DFT results

crystal	system	theory	remark	energy relative to the rutile phase [meV per formula unit]
TiO2 (α-PbO2 prototype, 8 f.u.) with 1 In-for-Ti and 1 Ta-for-Ti substitutions	most stable of the configurations tested, unstressed	DFT-LDA	the same calculation in r2SCAN+rVV10 missed its lab check; these methods wrongly put other TiO2 phases below rutile; the α-PbO2-type cell's phonons weren't tested	-50.7